Computed values

formula	symmetry	system	method	remark	result
pyrite CuTe2	-	-	DFT (PBE)	-	DOS within ~0.4 eV of E_F 0.616 states/eV per atom
Ti4N4Cl3Br	Fmm2	sheet, 2 layers	r2SCAN+D3(BJ)-ATM	-	calculated smallest direct gap 0.694 eV
cubic RuGe	Pm-3m	neutral O(i), Ru-rich environment, 32 atoms per supercell	LAK	doubtful: it includes the strain energy of another functional's geometry	formation enthalpy 2.14 eV
θ-Al2Cu	I4/mcm	(101) facet, 9.4 Å thick film	DFT (PBEsol)	-	surface energy σ 1.32 J m⁻²